First-principles data

* a-InGaZnO4 cooled at a rate of 3 × 10¹² K/s, Zn atom (bonded to 4 O; 3.67 Å from the defect) at interstitial H (charge -1; as H on metal; nearest metals Ga at 1.7 Å, Zn at 1.9 Å, Ga at 2.4 Å, Ga at 2.6 Å and Ga at 3.2 Å): HSE06 on r2SCAN geometries (remark: such values missed their lab check; a learned potential made the glass; usually not the lowest form at this charge) ⁶⁷Zn quadrupolar coupling constant C_Q 25.0 MHz